Calculated properties

PBEsol gives anatase TiO2 with 4 F for O and 1 Ti vacancy in 8 formula units (lowest arrangement found, stress-free, space group P2, the ideal anatase cell's axes a ≤ b, single domain at 0 K and fixed strain) (remark: the same calculation in r2SCAN+rVV10 missed its lab check) an average static dielectric constant of 46.6, a static dielectric tensor component ε_aa of 59.3, a static permittivity ε_b of 59.3 and a static ε_r along c of 21.2.